Relaxed structures from a DFT study of interstitial H near the interface of SiO2 on the polar faces of 4H-SiC (model 3)

They can include metastable forms and reference structures, such as a clean host or a free molecule. Learned potentials proposed many of the starting structures, and made any amorphous part.

A periodic cell (C91H9O62Si119, charge -1), relaxed in r2SCAN:
281
Lattice="11.0972 0 0 -0.4268 11.089 0 -0.2774 0.1456 26.3739" pbc="T T T"
C 4.119 4.496 0.607
C 3.268 7.484 0.585
C 0.032 0.052 0.741
C 8.026 0.789 0.666
C 5.023 1.526 0.693
C 1.953 2.184 0.746
C 10.124 3.013 0.721
C 7.129 3.764 0.673
C 1.15 5.221 0.738
C 5.502 9.645 0.67
C 9.293 5.968 0.784
C 6.307 6.709 0.753
C 0.328 8.173 0.784
C 8.504 8.983 0.813
C 2.409 10.41 0.834
Si 3.71 2.752 1.234
Si 9.766 1.264 1.27
Si 6.732 2.027 1.307
Si 0.721 3.498 1.331
Si 8.844 4.243 1.316
Si 5.845 4.982 1.304
Si 2.86 5.739 1.265
Si 8.024 7.204 1.339
Si 5.007 7.941 1.297
Si 4.183 10.885 1.278
Si -0.11 6.456 1.363
Si 2.024 8.658 1.37
Si 10.224 9.446 1.402
Si 7.168 10.184 1.364
Si 1.619 0.544 1.615
C 9.725 1.276 3.193
C 6.723 2.022 3.193
C 3.718 2.761 3.16
C 0.743 3.498 3.222
C 8.851 4.237 3.209
C 5.855 4.981 3.19
C 2.88 5.73 3.174
C -0.101 6.459 3.244
C 8.012 7.216 3.223
C 5.005 7.941 3.192
C 7.161 10.163 3.234
C 4.165 10.888 3.192
C 2.035 8.666 3.255
C 10.173 9.425 3.276
C 1.61 0.543 3.403
Si 6.297 0.298 3.847
Si 8.435 2.509 3.835
Si 5.433 3.256 3.819
Si 2.454 4.001 3.827
Si 7.573 5.475 3.836
Si 4.58 6.215 3.831
Si 6.72 8.432 3.847
Si 3.34 1.048 3.884
Si 0.307 1.793 3.904
Si 10.562 4.736 3.859
Si 1.606 6.944 3.87
Si 9.722 7.696 3.877
Si 3.739 9.169 3.859
Si 0.763 9.886 3.943
Si 8.875 10.652 3.871
C 6.299 0.295 5.736
C 8.434 2.512 5.73
C 5.44 3.256 5.715
C 2.46 4 5.728
C 7.576 5.476 5.729
C 4.585 6.217 5.725
C 6.72 8.428 5.737
C 3.327 1.046 5.767
C 0.318 1.788 5.781
C 10.57 4.739 5.75
C 1.609 6.951 5.759
C 9.718 7.694 5.764
C 3.738 9.174 5.751
C 0.759 9.901 5.813
C 8.867 10.647 5.759
Si 1.609 0.554 6.409
Si 9.71 1.285 6.386
Si 6.721 2.023 6.354
Si 3.739 2.774 6.374
Si 0.756 3.514 6.39
Si 8.862 4.243 6.361
Si 5.864 4.984 6.352
Si 2.886 5.721 6.379
Si -0.097 6.465 6.392
Si 8.006 7.2 6.371
Si 5.012 7.937 6.374
Si 2.039 8.67 6.413
Si 10.141 9.414 6.415
Si 7.154 10.149 6.374
Si 4.17 10.895 6.386
C 6.72 2.02 8.231
C 3.733 2.773 8.25
C 8.871 4.248 8.237
C 5.862 4.986 8.233
C 8.013 7.203 8.25
C 1.604 0.555 8.296
C 9.714 1.281 8.255
C 0.762 3.513 8.274
C 2.883 5.725 8.265
C -0.09 6.475 8.277
C 5.01 7.935 8.257
C 2.034 8.675 8.295
C 10.143 9.418 8.299
C 7.155 10.142 8.256
C 4.162 10.894 8.261
Si 7.155 3.754 8.843
Si 10.986 0.058 8.934
Si 8.008 0.784 8.87
Si 5.002 1.538 8.883
Si 2.042 2.283 8.932
Si 10.147 3.003 8.884
Si 4.152 4.49 8.897
Si 1.181 5.239 8.921
Si 9.3 5.979 8.888
Si 6.307 6.714 8.874
Si 3.306 7.441 8.929
Si 8.441 8.917 8.926
Si 5.443 9.661 8.894
Si 2.459 10.403 8.924
Si 0.329 8.197 8.953
C 8.002 0.773 10.737
C 7.161 3.759 10.702
C 6.316 6.719 10.746
C 10.975 0.064 10.831
C 4.994 1.539 10.759
C 2.048 2.286 10.834
C 10.15 2.993 10.757
C 4.145 4.493 10.784
C 1.177 5.243 10.813
C 9.318 5.984 10.768
C 3.298 7.44 10.83
C 8.451 8.907 10.834
C 5.438 9.657 10.772
C 2.456 10.407 10.806
C 0.336 8.211 10.868
Si 6.72 2.024 11.294
Si 8.882 4.247 11.321
Si 5.873 4.991 11.318
Si 1.601 0.549 11.445
Si 9.669 1.293 11.442
Si 0.744 3.514 11.429
Si 8.023 7.161 11.442
Si 5.022 7.928 11.4
Si 7.149 10.143 11.398
Si 4.162 10.902 11.424
Si 3.766 2.782 11.497
Si 2.873 5.711 11.484
Si -0.084 6.479 11.476
Si 2.051 8.705 11.505
Si 10.146 9.441 11.522
C 6.719 2.008 13.098
C 8.91 4.259 13.139
C 5.861 5.005 13.131
C 1.573 0.553 13.292
C 0.718 3.523 13.296
C 5.027 7.897 13.269
C 7.134 10.121 13.268
C 4.165 10.919 13.287
C 9.617 1.306 13.358
C 2.866 5.7 13.419
C -0.06 6.491 13.394
C 8.029 7.115 13.362
C 2.08 8.732 13.437
C 3.816 2.818 13.458
C 10.145 9.459 13.478
Si 6.296 0.345 13.777
Si 6.741 8.36 13.843
Si 0.259 1.8 13.887
Si 8.29 2.654 13.867
Si 5.649 3.313 13.887
Si 10.521 4.757 13.903
Si 7.542 5.272 13.888
Si 4.624 6.154 13.866
Si 3.257 1.106 14.048
Si 1.66 7.007 14.042
Si 9.714 7.687 14.02
Si 3.855 9.197 13.974
Si 8.777 10.671 14
Si 2.391 3.938 14.072
Si 0.797 9.999 14.065
H 2.132 2.022 14.938
C 7.165 3.737 15.113
O 6.468 0.57 15.392
O -0.047 1.984 15.482
O 10.185 4.843 15.527
O 4.818 5.939 15.485
H 9.695 7.658 15.502
O 6.725 8.239 15.471
O 3.626 0.558 15.58
O 4.238 9.09 15.607
O 8.466 10.669 15.64
O 1.983 3.998 15.716
O 1.79 7.223 15.681
O 0.975 10.283 15.714
H 7.173 3.73 16.198
Si 1.113 2.706 16.39
Si 7.116 11.095 16.45
Si 5.566 8.723 16.494
Si 2.433 0.156 16.586
Si 10.55 4.855 17.103
Si 4.688 6.044 17.081
O 1.82 1.518 17.241
Si 1.845 6.78 17.235
O 6.306 9.939 17.277
O 7.91 1.184 17.48
O 0.137 3.454 17.498
O 3.163 5.918 17.547
O 0.526 5.962 17.504
O 5.249 7.51 17.52
O 5.465 4.832 17.803
O 2.628 10.495 17.867
O 9.331 5.4 18.05
O 1.801 7.872 18.44
Si 7.588 1.652 18.965
O 6.999 3.154 19.024
Si 5.686 4.078 19.208
Si 9.622 6.212 19.444
O 10.48 7.61 19.464
Si 2.529 10.503 19.468
O 4.433 3.146 19.648
O 6.53 0.651 19.7
Si 0.881 8.19 19.742
O 8.978 1.618 19.799
O 1.118 9.799 19.922
O 8.161 6.617 20.002
O 3.804 9.604 19.951
O 3.025 0.911 20.108
O 10.421 5.138 20.383
O 5.943 5.195 20.352
O 5.874 7.852 20.512
Si 3.825 2.15 20.782
Si 6.757 6.524 20.779
Si 4.765 8.909 21.047
O 1.346 7.57 21.184
Si 6.271 0.572 21.308
Si 9.034 1.683 21.403
O 5.018 1.514 21.682
O 2.916 3.015 21.797
Si 10.348 4.471 21.846
O 5.575 10.13 21.767
O 9.389 3.175 21.874
O 10.121 0.655 22.005
O 7.593 1.205 22.001
O 2.791 5.664 22.116
O 3.813 8.089 22.058
Si 2.462 7.243 22.305
O 7.101 6.368 22.363
O 0.682 4.108 22.479
Si 2.285 4.224 22.651
O 9.646 5.553 22.8
O 8.734 9.634 23.254
Si 8.248 5.992 23.427
Si 9.497 11.053 23.443
O 2.01 7.579 23.867
O -0.13 11.014 24.113
O 2.694 4.176 24.236
O 8.654 7.276 24.302
Si 8.05 8.739 24.418
O 9.028 0.826 24.468
O 7.756 4.914 24.5
O 6.444 8.619 24.519
O 5.27 4.12 24.61
O 7.143 2.43 24.66
O 3.954 9.107 24.683
O 5.953 11.104 24.664
O 4.079 6.399 24.759
Si 3.912 4.817 25.116
Si 3.165 7.725 25.051
Si 7.589 0.99 25.188
Si 6.752 3.875 25.197
Si 5.377 9.674 25.189
Si 0.818 0.389 25.561
O 1.358 1.964 25.698
O 8.537 9.434 25.786
O 1.742 10.546 25.782
H 4.752 1.655 25.968
H 9.88 3.182 25.997
H 0.821 5.362 26.013
H 6.049 6.852 26.033
H 9.05 6.128 26.069
H 0.05 8.33 26.06

A periodic cell (C91H9O62Si119, charge +1), relaxed in r2SCAN:
281
Lattice="11.0972 0 0 -0.4268 11.089 0 -0.2774 0.1456 26.3739" pbc="T T T"
C 4.117 4.514 0.597
C 3.273 7.502 0.577
C 0.036 0.072 0.735
C 8.031 0.808 0.656
C 5.027 1.544 0.688
C 1.956 2.203 0.742
C 10.127 3.032 0.716
C 7.128 3.78 0.668
C 1.152 5.24 0.734
C 6.309 6.726 0.749
C 5.507 9.664 0.662
C 9.294 5.987 0.776
C 0.332 8.192 0.778
C 8.509 8.997 0.803
C 2.414 10.429 0.83
Si 3.713 2.771 1.222
Si 9.77 1.283 1.257
Si 6.735 2.044 1.295
Si 0.724 3.517 1.322
Si 8.844 4.261 1.303
Si 5.845 4.999 1.291
Si 2.863 5.758 1.252
Si 8.026 7.222 1.328
Si 5.01 7.96 1.285
Si 7.173 10.202 1.348
Si 4.188 10.902 1.266
Si -0.108 6.475 1.351
Si 2.028 8.675 1.357
Si 10.227 9.465 1.388
Si 1.623 0.563 1.606
C 9.728 1.296 3.189
C 6.726 2.04 3.19
C 3.722 2.78 3.157
C 0.745 3.518 3.221
C 8.852 4.256 3.204
C 5.857 4.999 3.186
C 2.883 5.748 3.17
C -0.099 6.478 3.239
C 8.014 7.235 3.219
C 5.009 7.96 3.188
C 2.039 8.684 3.249
C 7.165 10.182 3.227
C 4.168 10.907 3.188
C 10.175 9.445 3.271
C 1.614 0.563 3.4
Si 6.3 0.318 3.833
Si 8.438 2.528 3.823
Si 5.436 3.274 3.807
Si 2.458 4.019 3.816
Si 10.562 4.755 3.845
Si 7.575 5.494 3.823
Si 4.583 6.234 3.818
Si 6.723 8.452 3.833
Si 3.743 9.189 3.846
Si 3.344 1.067 3.871
Si 0.309 1.812 3.892
Si 1.61 6.962 3.856
Si 9.725 7.715 3.861
Si 0.768 9.905 3.926
Si 8.878 10.673 3.856
C 6.301 0.317 5.735
C 8.435 2.532 5.731
C 5.443 3.276 5.716
C 2.462 4.017 5.73
C 10.57 4.758 5.748
C 7.578 5.495 5.727
C 4.589 6.235 5.724
C 6.723 8.45 5.735
C 3.742 9.195 5.749
C 3.331 1.066 5.766
C 0.318 1.806 5.78
C 1.613 6.969 5.755
C 9.721 7.714 5.758
C 0.764 9.921 5.803
C 8.87 10.669 5.756
Si 6.723 2.044 6.343
Si 8.861 4.263 6.348
Si 5.868 5.002 6.34
Si 1.612 0.572 6.387
Si 9.711 1.305 6.376
Si 3.744 2.792 6.364
Si 0.755 3.533 6.373
Si 2.889 5.739 6.364
Si -0.095 6.484 6.373
Si 8.009 7.22 6.352
Si 5.016 7.957 6.356
Si 2.043 8.689 6.393
Si 10.148 9.435 6.389
Si 7.157 10.174 6.357
Si 4.173 10.916 6.374
C 6.721 2.044 8.241
C 8.867 4.267 8.243
C 5.868 5.003 8.24
C 8.017 7.225 8.244
C 1.608 0.574 8.287
C 9.713 1.303 8.267
C 3.739 2.791 8.262
C 0.758 3.533 8.272
C 2.886 5.742 8.264
C -0.088 6.494 8.271
C 5.011 7.954 8.251
C 2.038 8.695 8.289
C 10.153 9.442 8.282
C 7.156 10.171 8.253
C 4.165 10.916 8.268
Si 7.156 3.773 8.846
Si 10.994 0.077 8.909
Si 8.001 0.812 8.867
Si 5.013 1.556 8.881
Si 2.037 2.302 8.903
Si 10.143 3.03 8.875
Si 4.159 4.513 8.886
Si 1.182 5.259 8.901
Si 9.303 5.997 8.869
Si 6.308 6.734 8.853
Si 3.307 7.459 8.909
Si 0.332 8.215 8.928
Si 8.451 8.947 8.886
Si 5.446 9.676 8.873
Si 2.458 10.42 8.905
C 7.161 3.777 10.739
C 6.319 6.74 10.737
C -0.106 0.086 10.825
C 7.989 0.81 10.767
C 5.01 1.556 10.798
C 2.035 2.307 10.816
C 10.137 3.024 10.772
C 4.157 4.515 10.796
C 1.176 5.261 10.806
C 9.32 6.004 10.763
C 3.297 7.452 10.824
C 8.467 8.952 10.785
C 5.444 9.668 10.763
C 2.454 10.424 10.806
C 0.338 8.228 10.857
Si 6.725 2.063 11.339
Si 8.876 4.284 11.339
Si 5.884 5.024 11.322
Si 1.609 0.577 11.429
Si 9.683 1.305 11.4
Si 3.739 2.798 11.438
Si 0.737 3.541 11.407
Si 8.035 7.221 11.37
Si 5.018 7.937 11.379
Si 7.159 10.153 11.362
Si 4.167 10.893 11.391
Si 2.867 5.726 11.467
Si -0.083 6.499 11.456
Si 2.049 8.712 11.489
Si 10.156 9.46 11.49
C 8.871 4.306 13.206
C 5.898 5.033 13.171
C 8.053 7.21 13.242
C 7.158 10.108 13.229
C 1.613 0.606 13.318
C 9.638 1.295 13.333
C 6.694 1.961 13.253
C 0.698 3.54 13.29
C 5.024 7.894 13.255
C 4.167 10.863 13.276
C 3.752 2.793 13.418
C 2.856 5.693 13.424
C -0.066 6.507 13.382
C 2.075 8.728 13.434
C 10.17 9.488 13.459
Si 6.295 0.208 13.797
Si 0.262 1.813 13.847
Si 8.411 2.635 13.777
Si 5.496 3.365 13.775
Si 6.743 8.37 13.805
Si 3.358 1.023 13.918
Si 10.526 4.792 13.919
Si 7.587 5.507 13.866
Si 4.611 6.168 13.873
Si 2.364 3.945 14.044
Si 1.644 7.009 14.047
Si 9.717 7.723 13.981
Si 3.841 9.142 13.99
Si 8.787 10.652 13.991
Si 0.816 10.009 14.07
C 6.894 2.783 14.809
H 7.569 5.486 15.339
O 6.38 0.204 15.419
O 6.713 8.228 15.426
O 3.439 0.87 15.539
O 0.079 1.889 15.454
O 10.247 4.828 15.541
O 4.79 5.892 15.467
H 9.634 7.664 15.46
H 6.664 2.103 15.611
O 4.225 9.068 15.622
O 8.483 10.645 15.625
O 2.049 3.644 15.671
O 1.779 7.183 15.682
O 1.034 10.264 15.71
Si 1.009 2.66 16.532
Si 5.57 8.657 16.501
Si 7.126 10.941 16.489
Si 2.42 0.182 16.603
Si 10.518 4.893 17.137
Si 4.7 5.965 17.073
Si 1.877 6.754 17.248
O 1.71 1.457 17.331
O 7.829 1.126 17.422
O 6.381 9.784 17.355
O 0.005 3.433 17.533
O 3.17 5.839 17.514
O 0.595 5.881 17.525
O 5.253 7.431 17.497
O 5.499 4.742 17.727
O 2.759 10.553 17.81
O 9.322 5.507 18.037
O 1.857 7.866 18.415
Si 7.584 1.6 18.938
O 7.063 3.126 18.983
Si 5.753 4.056 19.173
O 10.525 7.678 19.397
Si 2.602 10.541 19.43
Si 9.642 6.302 19.451
O 4.497 3.151 19.638
O 6.5 0.642 19.68
O 8.996 1.502 19.724
Si 0.925 8.239 19.71
O 1.167 9.851 19.81
O 3.842 9.613 19.922
O 8.2 6.721 20.018
O 3.079 0.944 20.068
O 6.021 5.221 20.252
O 10.453 5.219 20.357
O 5.876 7.863 20.488
Si 3.865 2.176 20.78
Si 6.78 6.554 20.76
Si 4.784 8.922 21.043
O 1.364 7.649 21.162
Si 6.284 0.579 21.303
Si 9.07 1.655 21.331
O 5.04 1.528 21.691
O 9.423 3.17 21.703
O 2.941 3.053 21.764
Si 10.357 4.478 21.792
O 5.592 10.14 21.765
O 7.624 1.218 21.948
O 10.15 0.657 21.985
O 3.823 8.112 22.046
O 2.767 5.698 22.083
O 7.087 6.357 22.341
Si 2.464 7.278 22.294
O 0.686 4.11 22.43
Si 2.285 4.25 22.623
O 9.614 5.5 22.776
O 8.741 9.656 23.243
Si 8.238 5.993 23.41
Si 9.509 11.071 23.431
O 2.015 7.606 23.854
O -0.12 11.034 24.104
O 2.687 4.203 24.209
O 8.675 7.29 24.251
Si 8.066 8.749 24.402
O 9.038 0.849 24.451
O 7.729 4.955 24.511
O 6.459 8.63 24.517
O 7.157 2.453 24.647
O 5.258 4.116 24.605
O 4.08 6.413 24.748
O 3.966 9.123 24.673
O 5.967 11.12 24.652
Si 3.172 7.743 25.038
Si 3.906 4.831 25.1
Si 7.6 1.011 25.172
Si 6.743 3.889 25.189
Si 5.39 9.69 25.177
Si 0.825 0.41 25.551
O 1.365 1.985 25.695
O 8.558 9.433 25.777
O 1.748 10.565 25.779
H 4.756 1.673 25.963
H 9.885 3.202 25.991
H 0.823 5.378 26.008
H 6.051 6.869 26.027
H 9.049 6.15 26.06
H 0.054 8.349 26.054

A periodic cell (C91H9O62Si119, charge -1), relaxed in r2SCAN:
281
Lattice="11.0972 0 0 -0.4268 11.089 0 -0.2774 0.1456 26.3739" pbc="T T T"
C 4.115 4.5 0.59
C 3.267 7.489 0.573
C 0.032 0.057 0.736
C 8.025 0.794 0.66
C 5.022 1.529 0.686
C 1.952 2.188 0.74
C 10.122 3.017 0.716
C 7.128 3.77 0.662
C 1.147 5.225 0.731
C 6.306 6.714 0.746
C 5.503 9.65 0.664
C 9.29 5.972 0.779
C 0.326 8.177 0.778
C 8.504 8.988 0.808
C 2.409 10.414 0.829
Si 3.709 2.756 1.224
Si 9.765 1.268 1.265
Si 6.73 2.032 1.299
Si 0.719 3.502 1.325
Si 8.841 4.247 1.31
Si 5.842 4.986 1.293
Si 2.859 5.744 1.254
Si 8.022 7.208 1.333
Si 5.005 7.945 1.289
Si 4.183 10.888 1.273
Si -0.112 6.46 1.357
Si 2.023 8.661 1.363
Si 10.223 9.45 1.397
Si 7.167 10.189 1.36
Si 1.619 0.548 1.61
C 9.722 1.278 3.187
C 6.72 2.025 3.186
C 3.716 2.763 3.152
C 0.74 3.501 3.217
C 8.847 4.239 3.202
C 5.852 4.983 3.181
C 2.879 5.733 3.164
C -0.104 6.462 3.238
C 8.009 7.22 3.217
C 5.003 7.943 3.186
C 2.034 8.667 3.248
C 7.158 10.166 3.229
C 4.163 10.89 3.187
C 10.17 9.427 3.271
C 1.608 0.545 3.398
Si 6.295 0.301 3.843
Si 8.432 2.512 3.829
Si 5.431 3.258 3.813
Si 2.453 4.003 3.82
Si 7.569 5.478 3.83
Si 4.578 6.217 3.825
Si 6.716 8.435 3.843
Si 3.339 1.05 3.878
Si 0.304 1.794 3.898
Si 10.557 4.739 3.852
Si 1.605 6.945 3.863
Si 9.718 7.698 3.872
Si 3.738 9.17 3.855
Si 0.761 9.886 3.936
Si 8.872 10.654 3.865
C 6.296 0.297 5.734
C 8.43 2.513 5.725
C 5.438 3.257 5.711
C 2.458 4 5.721
C 10.563 4.74 5.741
C 7.571 5.477 5.723
C 4.583 6.217 5.72
C 6.715 8.431 5.735
C 3.737 9.173 5.749
C 3.325 1.045 5.762
C 0.313 1.786 5.774
C 1.607 6.95 5.752
C 9.712 7.694 5.759
C 0.755 9.898 5.804
C 8.862 10.647 5.754
Si 1.604 0.549 6.397
Si 9.704 1.284 6.381
Si 6.719 2.024 6.352
Si 3.739 2.774 6.37
Si 0.75 3.515 6.375
Si 8.855 4.244 6.356
Si 5.861 4.984 6.351
Si 2.884 5.72 6.374
Si -0.101 6.465 6.383
Si 7.999 7.201 6.369
Si 5.011 7.935 6.375
Si 2.037 8.668 6.406
Si 10.137 9.414 6.408
Si 7.151 10.152 6.374
Si 4.168 10.895 6.384
C 6.716 2.021 8.23
C 3.732 2.771 8.248
C 8.86 4.248 8.233
C 5.86 4.983 8.234
C 8.003 7.203 8.249
C 1.598 0.546 8.279
C 9.704 1.278 8.252
C 0.754 3.515 8.252
C 2.882 5.722 8.26
C -0.093 6.476 8.266
C 5.009 7.929 8.263
C 2.034 8.673 8.289
C 10.137 9.417 8.291
C 7.152 10.145 8.259
C 4.161 10.891 8.262
Si 10.979 0.056 8.926
Si 7.996 0.789 8.883
Si 5.007 1.536 8.885
Si 2.027 2.277 8.898
Si 10.14 3.002 8.867
Si 7.144 3.751 8.855
Si 4.155 4.491 8.9
Si 1.178 5.238 8.906
Si 9.294 5.983 8.877
Si 6.303 6.701 8.891
Si 3.304 7.436 8.928
Si 0.326 8.199 8.94
Si 8.436 8.915 8.926
Si 5.442 9.655 8.893
Si 2.455 10.4 8.916
C 10.14 2.992 10.732
C 7.151 3.753 10.719
C 9.316 5.992 10.747
C 10.968 0.064 10.826
C 7.984 0.782 10.759
C 4.998 1.535 10.766
C 2.018 2.277 10.778
C 4.149 4.487 10.791
C 1.175 5.241 10.798
C 6.311 6.696 10.775
C 3.296 7.431 10.834
C 8.446 8.906 10.832
C 5.44 9.645 10.772
C 2.453 10.404 10.806
C 0.335 8.218 10.851
Si 8.88 4.253 11.299
Si 1.591 0.555 11.422
Si 9.658 1.301 11.438
Si 6.714 2.038 11.369
Si 3.719 2.765 11.431
Si 0.729 3.51 11.391
Si 5.877 4.967 11.39
Si -0.088 6.486 11.446
Si 5.022 7.914 11.408
Si 7.149 10.142 11.404
Si 4.171 10.89 11.4
Si 2.871 5.697 11.482
Si 8.023 7.156 11.456
Si 2.047 8.695 11.499
Si 10.142 9.44 11.513
C 8.938 4.277 13.086
C 6.707 2.033 13.207
C 5.865 4.955 13.235
C 1.589 0.576 13.298
C 9.608 1.315 13.345
C 3.71 2.756 13.316
C 0.705 3.516 13.261
C -0.054 6.509 13.341
C 5.03 7.885 13.276
C 7.136 10.116 13.273
C 4.187 10.882 13.279
C 2.865 5.674 13.438
C 8.033 7.11 13.364
C 2.083 8.718 13.441
C 10.151 9.466 13.472
Si 6.319 0.341 13.801
Si 0.231 1.796 13.818
Si 3.334 1.027 13.873
Si 5.474 3.254 13.945
Si 10.536 4.778 13.852
Si 4.635 6.143 13.886
Si 6.752 8.348 13.852
Si 8.317 2.744 13.952
Si 2.377 3.897 14.001
Si 7.605 5.219 13.977
Si 1.641 6.986 14.037
Si 9.716 7.685 14
Si 3.859 9.164 13.978
Si 8.779 10.681 13.993
Si 0.799 9.992 14.06
C 7.74 3.901 15.272
O 6.419 0.494 15.426
O 0.114 1.845 15.434
H 5.224 3.183 15.393
O 3.401 0.871 15.504
O 10.482 4.947 15.488
O 4.823 6.021 15.505
H 9.727 7.653 15.483
O 6.71 8.26 15.481
O 2.073 3.612 15.645
O 4.23 9.145 15.616
O 8.468 10.686 15.635
O 1.729 7.145 15.689
O 1.017 10.246 15.709
H 7.217 3.744 16.202
Si 1.017 2.648 16.494
Si 5.56 8.75 16.51
Si 7.12 11.087 16.463
Si 2.401 0.186 16.571
Si 10.547 4.893 17.086
Si 4.717 6.072 17.095
Si 1.861 6.737 17.249
O 1.706 1.455 17.334
O 6.332 9.934 17.315
O 7.915 1.197 17.465
O -0.012 3.414 17.484
O 3.191 5.886 17.538
O 5.224 7.552 17.548
O 0.629 5.829 17.638
O 5.534 4.88 17.799
O 2.744 10.556 17.791
O 9.339 5.519 17.987
O 1.831 7.888 18.394
Si 7.615 1.675 18.95
O 7.058 3.188 19.027
Si 5.747 4.115 19.197
Si 9.641 6.284 19.407
O 10.513 7.673 19.423
Si 2.598 10.548 19.4
O 4.486 3.186 19.623
O 6.539 0.693 19.688
Si 0.92 8.241 19.695
O 9.008 1.604 19.78
O 1.173 9.852 19.825
O 3.846 9.629 19.906
O 8.189 6.69 19.983
O 3.086 0.949 20.055
O 5.994 5.228 20.346
O 10.412 5.189 20.345
O 5.897 7.888 20.504
Si 3.865 2.192 20.749
Si 6.791 6.568 20.767
Si 4.789 8.947 21.026
O 1.372 7.641 21.149
Si 6.288 0.612 21.296
Si 9.06 1.698 21.383
O 5.04 1.56 21.675
O 2.935 3.059 21.744
O 9.418 3.197 21.824
Si 10.359 4.505 21.802
O 5.586 10.171 21.752
O 10.136 0.67 22.004
O 7.615 1.238 21.987
O 3.828 8.137 22.036
O 2.8 5.71 22.079
Si 2.477 7.289 22.277
O 0.701 4.146 22.419
O 7.132 6.41 22.351
Si 2.301 4.263 22.606
O 9.659 5.564 22.785
O 8.735 9.644 23.247
Si 8.265 6.007 23.418
Si 9.5 11.063 23.438
O 2.02 7.605 23.841
O -0.129 11.016 24.109
O 2.702 4.199 24.193
O 8.672 7.286 24.303
Si 8.057 8.746 24.413
O 9.031 0.837 24.462
O 7.759 4.923 24.479
O 6.45 8.622 24.513
O 5.274 4.133 24.597
O 7.145 2.438 24.653
O 4.078 6.411 24.746
O 3.96 9.118 24.674
O 5.96 11.109 24.656
Si 3.167 7.737 25.037
Si 3.912 4.828 25.097
Si 7.592 0.998 25.182
Si 6.755 3.885 25.184
Si 5.384 9.68 25.183
Si 0.818 0.394 25.556
O 1.358 1.969 25.692
O 8.537 9.445 25.781
O 1.743 10.551 25.777
H 4.752 1.657 25.961
H 9.879 3.185 25.991
H 0.816 5.364 26.006
H 6.047 6.858 26.025
H 9.048 6.132 26.064
H 0.048 8.335 26.054
